1. a-InGaO (In:Ga = 2:1), In atom (bonded to 6 O; 2.96 Å from the defect) at interstitial H (charge +1; as a hydroxyl; nearest metals In at 2.5 Å, In at 2.5 Å, In at 2.8 Å, In at 3.0 Å and In at 3.1 Å): LAK on r²SCAN geometries (remark: such values missed their lab check, which had only other elements; a learned potential made the glass) ¹¹⁵In C_Q -90 MHz
2. amorphous phase of In-Ga-Zn-O with 3:2:1 cation stoichiometry, In atom (bonded to 4 O and 1 H; to 5 O without the defect; 1.87 Å from the defect) at interstitial H (charge -1; as H on metal; nearest metals In at 1.8 Å, In at 1.9 Å, In at 2.7 Å, In at 3.0 Å and Zn at 3.2 Å): HSE06 on r²SCAN geometries (remark: such values missed their lab check, which had only other elements; a learned potential made the glass; usually not the lowest form at this charge) ¹¹⁵In C_Q 318 MHz
3. amorphous In-Zn oxide (In:Zn = 5:1), In atom (bonded to 6 O; 3.61 Å from the defect) at an O vacancy holding two H (charge +2; as one H on metal and a hydroxyl; the missing O was bonded to 2 In and 1 Zn; nearest metals Zn at 1.9 Å, In at 2.3 Å, In at 2.5 Å, Zn at 2.7 Å and In at 3.4 Å): DFT-r2SCAN (remark: such values missed their lab check, which had only other elements; a learned potential made the glass) ¹¹⁵In C_Q -190 MHz, EFG tensor asymmetry 0.80
4. a-InZnO (In:Zn = 2:1), In atom (bonded to 5 O; 3.67 Å from the defect) at an O vacancy holding one H (charge +1; as H on metal; the missing O was bonded to 2 In and 2 Zn; nearest metals Zn at 1.8 Å, Zn at 2.0 Å, In at 2.1 Å, In at 3.0 Å and In at 3.7 Å): DFT-r2SCAN (remark: such values missed their lab check, which had only other elements; a learned potential made the glass; includes a lasting rearrangement of the glass) ¹¹⁵In C_Q 164 MHz, EFG tensor asymmetry 0.14
5. amorphous form of In2O3, In atom (bonded to 4 O; to 5 O without the defect; 3.16 Å from the defect) at interstitial H (charge -1; as H on metal; nearest metals In at 1.9 Å, In at 2.7 Å, In at 2.9 Å, In at 3.1 Å and In at 3.2 Å): LAK on r²SCAN geometries (remark: such values missed their lab check, which had only other elements; a learned potential made the glass; usually not the lowest form at this charge) ¹¹⁵In C_Q -324 MHz
6. amorphous phase of In-Ga-Zn-O with 10:1:1 cation stoichiometry, In atom (bonded to 6 O at 2.07 to 2.30 Å), defect-free, quenched sample 6: r²SCAN with semicore states (remark: such values missed their lab check, which had only other elements; a learned potential made the glass) ¹¹⁵In C_Q -227 MHz